Task: estimate the r2SCAN meta-GGA result for CaVRh2 (P4/mmm, tetragonal).
Answer: interband part of Im ε(ω) at a photon energy of 3 eV 20 and interband part of Im ε(ω) at a photon energy of 5 eV 7.4

Q: What does r2SCAN+rVV10 give for C12H14N2O3S (P-1)?
A: The second-order elastic constant C44 is 7.3 GPa, the second-order elastic constant C55 is 5.2 GPa, the second-order elastic constant C66 is 5.0 GPa, the second-order elastic constant C14 is -0.1 GPa, the second-order elastic constant C15 is 1.7 GPa and the second-order elastic constant C16 is 0.4 GPa.

Q: What does r2SCAN meta-GGA give for CsVF6 (R-3m, rhombohedral)?
A: The hull distance is 11 meV/atom, the crystal binding energy relative to isolated atoms is 4.43 eV per atom and the ρ is 3.50 g/cc.

Task: estimate the r2SCAN meta-GGA result for Eu2(HPO3)3 (P-1, triclinic).
Answer: calculated smallest direct gap 0.48 eV